Calculated properties

compound & space group & system & method & remark & result & experiment \\
\hline
the gas-phase insertion YCl3 + SiF2 → Y(SiClF2)Cl2 & - & - & transition-state theory with Eckart tunneling on CCSD(T)//ωB97X-D3(BJ) & the same calculation in ωB97M-V missed its lab check on rates; overstated, as the saddle lies below the reactants; may be far slower at low pressure; its basis overbinds saddles with such heavy atoms, so the barrier is probably too low & log10 of the rate constant in cm³ molecule⁻¹ s⁻¹ (100 °C, high-pressure limit) -12.4; log10 of the rate constant in cm³ molecule⁻¹ s⁻¹ (200 °C, high-pressure limit) -12.8; log10 of the rate constant in cm³ molecule⁻¹ s⁻¹ (300 °C, high-pressure limit) -13.1; log10 of the rate constant in cm³ molecule⁻¹ s⁻¹ (400 °C, high-pressure limit) -13.2 & - \\
Ir(111)-(2×2) with 0.25 ML of O in fcc sites & - & surface Ir atom (bonded to 9 Ir, and to Si of the adsorbate; 1.2 Å below the adsorbate-free surface's top heavy atom) beside reacted SiBr4 (split into Br2Si (on Ir and O) and 2 × Br (on Ir)), at a coverage of 0.98/nm² & r2SCAN ΔSCF on r2SCAN+rVV10 geometries & its lab check passed, but had no case like this; other products may be lower & core-level Ir 4f7/2 binding energy (from the Fermi level, calibrated to one measured line) 60.53 eV; core-level Ir 4f7/2 binding-energy shift (relative to the substrate's own line) -0.28 eV; initial-state part of the Ir 4f7/2 shift (relative to the substrate's own line) -0.47 eV; final-state (screening) part of the Ir 4f7/2 shift (relative to the substrate's own line) 0.19 eV & - \\
amorphous In-Ga oxide (In:Ga = 2:1) & - & O atom (bonded to 4 In; 4.00 Å from the defect) at interstitial H (charge +1; as a hydroxyl; nearest metals In at 2.4 Å, In at 2.4 Å, In at 3.0 Å, Ga at 3.1 Å and Ga at 3.1 Å) & LAK on r2SCAN geometries & such values missed their lab check; a learned potential made the glass & quadrupole coupling C_Q of ¹⁷O 3.23 MHz & - \\
polar orthorhombic HfO$_2$ (space group Pca2_1) with 6.25% of the cations replaced by Sc and 3.12% by W & - & stress-free, single Hf$_{29}$Sc$_2$WO$_{64}$ special quasirandom structure, lowest-barrier path found without constraints for polarization reversal in 32 formula units & DFT (PBEsol) & not checked against measurements & switching barrier 57.1 meV per formula unit & - \\
amorphous Ga-Zn mixed oxide with a molar Ga-to-Zn ratio of 5:1 & - & O atom (neighbours Ga at 1.85 Å (which has 4 O), Ga at 1.88 Å (3 O), Zn at 2.18 Å (5 O); 2.71 Å from the defect) at an O vacancy (charge 0; the missing O was bonded to 3 Ga; nearest metals Ga at 1.5 Å, Ga at 1.9 Å, Ga at 2.5 Å, Ga at 3.1 Å and Ga at 3.5 Å) & LAK with a full core hole on r2SCAN geometries & such values missed their lab check; a learned potential made the glass & shift of the onset of the O K-edge absorption (relative to the same atom without the defect) -0.61 eV; shift of the centroid of the O K-edge absorption (relative to the same atom without the defect) -0.27 eV & - \\
bare MgO(100) & - & ordered monolayer of the amine C12H27N (R-NH2 → RNH2*, R = dodecyl), 3.25 molecules per nm², 2 per cell & rev-vdW-DF2 & this kind of calculation missed its lab check; such tilts were far too large & mean tilt of the tails from the surface normal 56 degrees & - \\
one Cl atom replacing one O atom in amorphous In-Ga-Zn oxide (In:Ga:Zn atomic ratio 2:3:1) & - & mean of the values at the individual sites & DFT (r2SCAN) & a learned potential made the glass; not checked against measurements; a lower hop is often missed; one hop doesn't show how mobile it is; the sites that gave a value needn't be typical & lowest single-hop barrier (charge +1, Cl moves to another place) 1.21 eV & - \\
Si diffusion along the Σ3 (110) twist grain boundary in bcc Mo & - & - & DFT (r2SCAN) & this method missed its lab check & activation energy including any defect formation (along [1-12]) 3.76 eV; activation energy including any defect formation (along [1-1-1]) 3.76 eV; activation energy in the easiest direction minus the bulk's -0.48 eV; activation energy in the easiest direction minus the bulk's, plus the segregation energy -0.61 eV & - \\
gas-phase reaction TaBr$_2$I$_3$ + HI → TaBrI$_4$ + HBr & - & - & transition-state theory with Eckart tunneling on PW6B95-D3(BJ)//ωB97X-D3(BJ) & the same calculation in ωB97M-V missed its lab check on rates & log10 of the rate constant in cm³ molecule⁻¹ s⁻¹ (100 °C, high-pressure limit) -16.4; log10 of the rate constant in cm³ molecule⁻¹ s⁻¹ (200 °C, high-pressure limit) -15.8; log10 of the rate constant in cm³ molecule⁻¹ s⁻¹ (300 °C, high-pressure limit) -15.3; log10 of the rate constant in cm³ molecule⁻¹ s⁻¹ (400 °C, high-pressure limit) -15.0 & - \\
a-La$_2$O$_3$ & - & reaction La-O + H2 → La-H + H-O of one molecule with one La-O bond, post-reaction configuration for one typical 2.41 Å bond, original first shell of the attacked La: 7 O, of the leaving O: 3 La at 104° and 122° to the bond & r2SCAN+rVV10 & a learned potential made the glass; other bonds change too; the attacked bond doesn't fully break; the product is barely a minimum & Bader charge of the attacked La 2.10 e; Bader charge of the leaving O -1.36 e; Bader charge of the molecule's attacking H -0.55 e; Bader charge of the transferred H 0.46 e & - \\
amorphous In-Ga mixed oxide with a molar In-to-Ga ratio of 1:1 & - & Ga atom (neighbours O at 1.89, 1.90, 1.92 and 1.92 Å; H at 1.74 Å; nearest metal In at 2.97 Å; 1.74 Å from the defect) at interstitial H (charge -1; as H on metal; nearest metals Ga at 1.7 Å, In at 1.9 Å, Ga at 2.9 Å, Ga at 3.0 Å and In at 3.5 Å) & LAK ΔSCF on r2SCAN geometries & not checked against measurements; a learned potential made the glass; usually not the lowest form at this charge; without the cell's charged background, about 0.2 eV higher per unit of positive charge & core-level Ga 2p binding-energy shift (relative to its element's mean in the defect-free film) -0.66 eV & - \\
α-cristobalite SiO$_2$(101) slab bearing 4.9 single silanols (≡Si-OH) per square nanometer of surface & - & band of the rock of CH3 bonded to Si (the highest in wavenumber of 3 such; 3 modes per cell) at the reacting site before the step O-SiMe3* + Sn(NMe2)4 → O-Sn(NMe2)3* + SiMe3(NMe2) (earlier: SiMe3(NMe2) binds at O-H and loses NMe2 as HNMe2), supercell cross-section 1.6 nm² & DFT (PBEsol) & such values missed their lab check in r2SCAN+rVV10 & harmonic wavenumber (intensity-weighted mean) 831 cm-1 & - \\
monoclinic HfO2 & P21/c & Ta on Hf's site next to interstitial N, charge +1, spin 1/2, about C1 symmetry, nucleus: Hf with 6 O at 2.03 to 2.24 Å and 1 N at 2.20 Å, 2.2 Å from the atom with the most spin & DD-PBE0 on HSE06 geometries & hardly checked against measurements for such a metal; this charge is never the stable one; the isotropic part lacks core polarization & isotropic ¹⁷⁷Hf hyperfine coupling a 6.97 MHz; axial ¹⁷⁷Hf hyperfine coupling b (A∥ = a + 2b) 1.38 MHz & - \\
C dangling bond (backed by three Si) with added OH near the interface of Al2O3 on 4H-SiC(0001) & - & 4H-SiC(000$\bar{1}$) C-face/Al$_2$O$_3$, interface no. 2, 1.1 Å on the semiconductor side & DFT (r2SCAN) & one site in one model; the site was built around H, so may be tight; a lower structure may be missing; the passivant also bonds to other atoms; its depth differs with its charge; not checked against measurements & passivation reaction energy (negative if exothermic) exchanging atoms with O2 molecules and H2 molecules (Fermi level at mid-gap of 4H-SiC) -1.80 eV; passivation reaction energy (negative if exothermic) from H2O, releasing 1/2 H2 (Fermi level at mid-gap of 4H-SiC) 0.68 eV & - \\
lone rhenium atom on a free-standing one-layer 1H-MoSe$_2$ membrane with a small pore of two neighbouring missing Se columns & - & - & rev-vdW-DF2 on r2SCAN+rVV10 geometries & the same calculation in r2SCAN+rVV10 missed its lab check & binding energy (at its deepest site, against the free atom, positive if bound) 6.31 eV; energy relative to an adatom on the pristine sheet (at its deepest site) -4.91 eV & - \\
Si$_{0.5}$Ge$_{0.5}$(100) with Si–OH and Ge–H on each Si–Ge dimer, placed on alternate sides of the dimer row & - & reaction O-H* + TiCl4 → O-TiCl3* + HCl (first ligand exchange), periodic surface cell, 1.22 nm² & RPBE//r2SCAN+rVV10 & not checked against measurements; one random arrangement of the alloy & adsorption energy before reaction (negative if bound) 0.34 eV; reaction energy (from the separated reactants to the separated products) 0.00 eV; reaction energy (from the separated reactants to the separated products, at the best site found) -0.04 eV; reaction energy (from the separated reactants to the adsorbed products, before desorption) 0.39 eV; desorption energy of the gaseous product -0.39 eV & - \\
InGaZnO4 & P2/m & Li on Zn's site next to interstitial F, Ga and Zn ordered in rows, charge +1, spin 3/2, about C1 symmetry, nucleus: Zn with 4 O at 1.94 to 1.98 Å, 4.22 Å from the atom with the most spin & PBEsol on HSE06 geometries & - & quadrupole coupling eQVzz/h of ⁶⁷Zn -5.50 MHz; net spin on the atom (in its Voronoi cell) 0.026 electrons & - \\
amorphous SiO2 on amorphous InGaZnO4 & - & O atom (bonded to 1 H at 1.02 Å and 2 Ga at 1.86 to 2.02 Å; bonded to the added H; 4.2 Å into the amorphous InGaZnO4 from the interface) at a Ga vacancy with added H (charge -2; 3.0 Å into the amorphous InGaZnO4 from the interface) in a stack & PBEsol ΔSCF on HSE06 geometries & atoms' shifts narrowly missed their lab check; one small model of the interface; includes a wider rearrangement of the stack & core-level O 1s binding-energy shift (relative to the same atom without the defect) -0.07 eV; initial-state part of the O 1s shift (relative to the same atom without the defect) -0.40 eV; final-state (screening) part of the O 1s shift (relative to the same atom without the defect) 0.33 eV & - \\
bare anatase TiO2(101) & - & reaction TiCl4 → TiCl3* + Cl* (dissociative adsorption), 1.16 nm² cell & RPBE//r2SCAN+rVV10 & r2SCAN+rVV10 missed its lab check on barriers & activation barrier (from the adsorbed state) -0.28 eV; transition-state energy (relative to the separated reactants) 0.28 eV; reverse barrier 0.16 eV; overall barrier (largest rise from any state to a later one) 0.56 eV & - \\
rhombohedral LaAlO3 & R-3c & Rh on Al's site & DFT (r2SCAN) & the spin is unsure; this charge state isn't settled & local moment on the Rh atom (charge +2, in its PAW sphere) 1.08 μB; local moment on the Rh atom (charge +1, in its PAW sphere) 0.63 μB; local moment on the Rh atom (charge -1, in its PAW sphere) 0.79 μB & - \\
SiF$_3$-C$_2$H$_5$ cluster (modelling a low-k film, as deposited or after a plasma) undergoing H$_3$O⁺-assisted hydrolysis of its Si-C bond in water & - & 1 M etchant, 3 more waters treated explicitly, associative channel & PBE0-D3(BJ)/SMD//B3LYP-D4 & this method missed its lab check; in ωB97M-V/SMD it lies below a neighboring minimum, so is no barrier from that side; probably too high, as the hydronium must stay beside the bond & Gibbs energy of the first transition state relative to the separated reactants (Si-O forms, 25 °C) 69.8 kJ/mol & - \\
reaction in which H$_2$O$_2$ in water oxidizes the silicon–germanium bond of the SiGe model cluster Si(GeH$_3$)(OH)$_2$-GeH$_3$ & - & 1 extra explicit H2O, 1 M etchant, multistep oxidation & PBE0-D3(BJ)/SMD//B3LYP-D4 & this method missed its lab check; ωB97M-V's barriers for Ge and SiGe are far above those from measured etch rates & Gibbs energy barrier at 25 °C (largest rise from the reactants or any minimum reached first) 102.0 kJ/mol; log10 of the Eyring rate per bond in s⁻¹ (25 °C, 1 mol/L of etchant) -5.1 & - \\
Al-terminated NiAl(100): AlH$_3$(N(CH$_3$)$_3$)* -> AlH$_2$(N(CH$_3$)$_3$)* + H* & - & - & rev-vdW-DF2 & - & Al-H distance in the transition state (breaking bond) 2.87 Å; magnitude of the transition state's imaginary frequency (rigid slab) 501 cm-1; net Bader charge on the adsorbate in the transition state -1.42 e; zero-point correction to the forward barrier -0.08 eV & - \\
O interstitial near the amorphous HfO$_2$/amorphous InGa$_3$Zn$_2$O$_8$ interface & - & host a-HfO$_2$, depth from interface 1: 0.7 Å, bonded neighbors: 2 O at q = +2, 2 Hf and 2 Zn at q = -2 & DFT (r2SCAN) & one site in one model; the glass itself may hold the carrier; includes a wider rearrangement of the stack; not converged with the cell's size; the same calculation in HSE06 missed its lab check & transition level above valence band of amorphous InGa3Zn2O8 (+1/0) 0.58 eV; transition level above valence band of amorphous InGa3Zn2O8 (0/-2) 1.00 eV & - \\
GaAs & - & silver dopant on a gallium site, lowest-energy structure taken separately for each charge & DD-r2SCAN & - & transition level above valence band (-1/-2) 0.59 eV; pressure coefficient of the transition level's height above the valence band (-1/-2) 10 meV/GPa; pressure coefficient of the transition level's depth below the conduction band (-1/-2) 104 meV/GPa & GaAs (F-43m): defect level above the valence band 0.238 eV (for Ag, acceptor, second of two levels) \\
PH$_3$(ads) → PH$_2$(ads) + H(ads) on the Rh(100) surface & - & - & rev-vdW-DF2 & not checked against measurements & reaction energy (each species adsorbed separately) -0.91 eV & - \\
β-Ga$_2$O$_3$ & C2/m & pair made of a magnesium dopant on a gallium site and a fluorine dopant on an oxygen site, charge +1, spin 1/2, on the O site with 3 Ga at a mean 1.91 Å and the Ga site with 6 O at a mean 2.00 Å, about C1 symmetry, nucleus: O with 2 Ga at 1.92 to 2.11 Å and 1 Mg at 2.13 Å, with the most spin & DD-PBE0 on HSE06 geometries & - & isotropic ¹⁷O hyperfine coupling a -54.2 MHz; axial ¹⁷O hyperfine coupling b (A∥ = a + 2b) -131 MHz; quadrupole coupling eQVzz/h of ¹⁷O -14.2 MHz; net spin on the atom (in its Voronoi cell) 0.887 electrons & - \\
(111) face of silicon capped with hydrogen atoms & - & reaction GeCl4(g) + H* → GeCl3* + HCl(g) (exchange with a surface group; the two bonds swap partners) at a surface Si atom, periodic surface cell, 1.15 nm² & RPBE//r2SCAN+rVV10 & not checked against measurements & activation barrier (from the adsorbed state) 2.60 eV; transition-state energy (relative to the separated reactants) 2.76 eV; reverse barrier (from the adsorbed products) 2.39 eV; overall barrier (largest rise from any state to a later one, desorption included) 2.76 eV & - \\
amorphous oxide with a metal composition of In:Ga:Zn = 1:2:1 & - & Zn atom (bonded to 4 O; 2.95 Å from the defect) at interstitial H (charge -1; as H on metal; nearest metals Ga at 1.6 Å, Zn at 2.1 Å, In at 2.8 Å, Zn at 3.0 Å and Zn at 3.2 Å) & LAK on r2SCAN geometries & such values missed their lab check; a learned potential made the glass; usually not the lowest form at this charge & quadrupole coupling C_Q of ⁶⁷Zn 15.3 MHz & - \\
second transition state in the aqueous cleavage of the Si-O bond of Si(CH2CH2CF3)(CH3)2-OSiH3 (a cluster model of a silylated oxide or low-k film) by OH⁻ & - & 3 further explicit waters, etchant at 1 mol/L, associative path; at this point: Si-O breaks & B3LYP-D4/C-PCM & - & Si-O distance (bond to the leaving group) 2.335 Å; magnitude of the imaginary frequency 106 cm-1 & - \\
O vacancy adjacent to 2 La atoms substituted for 2 Hf atoms near the monoclinic HfO$_2$(001)–amorphous SiO$_2$ interface & - & 0.7 Å inside the m-HfO$_2$ layer, measured from interface 1 & hybrid DFT (HSE06) & one site in one model; a metastable level; involves a charge at which the stack's own anions bond to each other; this method missed its lab check & transition level above valence band of monoclinic HfO2 (+2/+1) 0.81 eV & - \\
ZnO (P63mc) with Tl on 2.78% of the Zn sites (1.2×10²¹ cm⁻³) & - & periodic array of neutral dopants, at the undoped r2SCAN lattice & DFT (r2SCAN) & not checked against measurements & mean linear lattice strain if the cell were freed 0.473 %; lattice strain along c if the cell were freed 0.565 %; lattice strain perpendicular to c if the cell were freed 0.427 %; linear lattice strain per dopant density 4.02 Å³; calculated change in the band gap from the dopants' lattice strain alone -0.023 eV & - \\